First-principles data

Within DFT-LDA, B2 AlRu in Pm-3m (remark: without LO-TO splitting) is found to have an ω<sub>max</sub>(Γ) of 326 cm⁻¹. InGaSbBi in R3m, no. 160 (under biaxial strain of +3% in the (10-10) plane) was studied in DFT (PBEsol), where its cell volume per atom equals 34.3 A^3/atom.